Computed values

GGA-PBE run on rhombohedral yttrium orthoaluminate [R32, No. 155] finished: me* = 0.51 m₀
GGA-PBEsol run on monoclinic InGaScAlO6 [Cm, No. 8], biaxial ε∥ = -1.2%, (001) plane finished: me* = 0.34 m₀
PBE+D4 run on monoclinic lithium bismuth chloride LiBiCl4 [C2/m, No. 12] (remark: doubtful) finished: me* = 0.80 m₀
GGA-PBE run on GaLuO3 [Imm2] finished: me* = 0.30 m₀
PBE+D3+SOC run on Ga4As3P [Cm], -3% biaxial strain in the (001) plane finished: me* = 0.15 m₀ [experimental value: GaP0.25As0.75 (alloy, F-43m): electron mass = 0.15 m_e (5.7e+18 carriers per cm³, 300 K, n-type, reflectivity and Faraday rotation)]
GGA-PBE run on orthorhombic HfGeSi2O8 [P222_1, No. 17] finished: me* = 0.44 m₀
GGA-PBE run on orthorhombic SnSi3C4 [Amm2, No. 38], -1.6% strain applied along the [100] axis finished: me* = 0.30 m₀
GGA-PBE run on cubic BST50 [Fm-3m, No. 225] finished: me* = 0.59 m₀